a fcc Co(001) slab (5.2 Å film) was studied in revPBE, where its magnetization M equals 1.77 μB per atom. an AlMn2B2 MAB phase(100) slab (4.3 Å film) was studied in PBEsol, where its magnetization M equals 0.79 μB per atom. Within r2SCAN, TiNbO4 (space group P4/mmm) is found to have a magnetization M of 0.17 μB per atom. Within PBEsol, ZnMn (space group Pm-3m) is found to have a magnetization M of 1.39 μB per atom. Within vdW-DF2, CoPdNi (space group P3m1) is found to have a magnetization M of 0.90 μB per atom. a Hg2Pr(11-20) slab (space group P6/mmm) (5.1 Å film) was studied in PBE (remark: not the ground state), where its magnetization M equals 1.07 μB per atom. a MnK2F4(001) slab (space group I4/mmm) (19.7 Å film) was studied in PBEsol, where its magnetization M equals 0.71 μB per atom. Within PBE, a MnSb(11-20) slab (space group P6_3/mmc) (6.0 Å film) is found to have a magnetization M of 1.73 μB per atom. Within PBE, FeNi (space group R-3m) is found to have a magnetization M of 1.59 μB per atom. As measured, Fe0.5Ni0.5 (alloy, Fm-3m) has a saturation moment per atom of 1.56 μB (single crystal, 300 K, disordered, volume magnetization). K2MgCrF6 (space group I4/mmm) was studied in PBE, where its magnetization M equals 0.40 μB per atom. The (100) surface of LiCoPO4 (space group I-4) (11.9 Å film) was studied in PBEsol, where its magnetization M equals 0.43 μB per atom. Within PBE, L12 Fe3Pt (space group Pm-3m) is found to have a magnetization M of 2.14 μB per atom. When it is measured, the saturation moment per atom is 2.2 μB (Cu3Au (L1_2) type, ordered, extrapolated to 0 K, magnetization). Within RPBE, TiCsCl3 (space group Pm-3m) (remark: not the ground state) is found to have a magnetization M of 0.40 μB per atom. Fe3CoB2 (space group Fmm2) was studied in PBE, where its magnetization M equals 1.06 μB per atom. Within LDA, the (110) surface of GeCo (space group Pm-3m) (10.4 Å film) is found to have a magnetization M of 0.21 μB per atom. Within PBEsol, RuTaZr2O8 (space group Imm2) is found to have a magnetization M of 0.08 μB per atom.